DFT results

Crystal	Case	Method	Remark	Result
gas-phase reaction MoCpMe(CO)3 + H2 → MoCpH(CO)3 + CH4	-	PBE0-D3(BJ)	-	magnitude of the imaginary vibrational frequency at the first-order saddle point 497 1/cm; d(H-H) of the breaking bond in the transition state 0.927 Å; r‡(Mo···C), breaking 2.309 Å; R_TS(C-H) for bond formation 1.612 Å; R_TS(Mo-H) for bond formation 1.811 Å
gaseous GeH2(thf)	name: dihydrido(tetrahydrofuran)germanium	r²SCAN-D4//ωB97X-D3(BJ)	not checked against measurements	vertical IP 7.78 eV; IE_ad 6.95 eV; adiabatic EA (anion relaxes to weakly associated fragments) 0.76 eV; anion vertical detachment energy (anion consists of loosely bound fragments) 1.55 eV
amorphous In-Ga-Zn oxide (In:Ga:Zn = 3:2:1)	Ga atom (bonded to 5 O; 3.26 Å from the defect) at interstitial H (charge +1; as a hydroxyl; nearest metals Zn at 2.4 Å, Ga at 2.5 Å, In at 2.6 Å, In at 2.9 Å and Ga at 3.0 Å)	LAK on r²SCAN geometries	such values missed their lab check; a learned potential made the glass	⁷¹Ga NMR quadrupolar coupling parameter C_Q -8.6 MHz
hydroxyl-covered (0001) face of alpha-Al2O3 bearing 15.3 bridged OH groups per square nanometre	Cl atom (bonded to Al; accepting 2 H bonds from O) of intact adsorbed AlMe2Cl, θ = 0.73 nm⁻²	r²SCAN ΔSCF on r²SCAN+rVV10 geometries	not checked against measurements	core-level Cl 2p3/2 binding-energy shift (relative to Cl bonded to Al in gaseous AlMe2Cl) -2.60 eV; initial-state part of the Cl 2p3/2 shift (relative to Cl bonded to Al in gaseous AlMe2Cl) -1.59 eV; final-state (screening) part of the Cl 2p3/2 shift (relative to Cl bonded to Al in gaseous AlMe2Cl) -1.01 eV